DFT results

## NaTlFeBr5 [C2/c]
r²SCAN+U+rVV10 shifted to the HSE06 gap results
computed onset above band gap: 0.04 eV
onset of direct absorption at 10 per μm: 2.61 eV
direct absorption at 589 nm: 0.00 per μm
efficiency of an ideal solar cell 0.5 μm thick by direct absorption: 12.1 %

## W2O2(PO4)(P2O7) [No. 2]
r²SCAN+U shifted to the HSE06 gap results
computed onset above band gap: 1.28 eV
onset of direct absorption at 10 per μm: 4.31 eV
direct absorption at 589 nm: 0.22 per μm
efficiency of an ideal solar cell 0.5 μm thick by direct absorption: 7.3 %

## PtTiS4 [No. 12]
r²SCAN+rVV10 shifted to the HSE06 gap results
computed onset above band gap: 0.16 eV
onset of direct absorption at 10 per μm: 1.55 eV
direct absorption at 589 nm: 28 per μm
efficiency of an ideal solar cell 0.5 μm thick by direct absorption: 27.1 %

## Sr4Bi2O9 [No. 14]
r²SCAN shifted to the HSE06 gap results
computed onset above band gap: 0.22 eV
onset of direct absorption at 10 per μm: 3.03 eV
direct absorption at 589 nm: 0.00 per μm
efficiency of an ideal solar cell 0.5 μm thick by direct absorption: 10.7 %

## Sc3SeI4Cl3 [No. 156]
r²SCAN+rVV10 shifted to the HSE06 gap results
computed onset above band gap: 0.14 eV
onset of direct absorption at 10 per μm: 3.52 eV
direct absorption at 589 nm: 0.00 per μm
efficiency of an ideal solar cell 0.5 μm thick by direct absorption: 6.0 %

## CsLuCdTe3 [No. 63]
r²SCAN+rVV10 shifted to the HSE06 gap results
computed onset above band gap: 0.30 eV
onset of direct absorption at 10 per μm: 3.15 eV
direct absorption at 589 nm: 0.00 per μm
efficiency of an ideal solar cell 0.5 μm thick by direct absorption: 12.0 %

## Cs3Er3US8 [No. 166]
r²SCAN+rVV10 shifted to the HSE06 gap results
remark: 4f levels left out
computed onset above band gap: 0.01 eV
onset of direct absorption at 10 per μm: 4.67 eV
direct absorption at 589 nm: 0.00 per μm
efficiency of an ideal solar cell 0.5 μm thick by direct absorption: 5.5 %

## KTlCdSe2 [No. 12]
r²SCAN+rVV10 shifted to the HSE06 gap results
computed onset above band gap: 0.36 eV
onset of direct absorption at 10 per μm: 2.94 eV
direct absorption at 589 nm: 0.00 per μm
efficiency of an ideal solar cell 0.5 μm thick by direct absorption: 13.7 %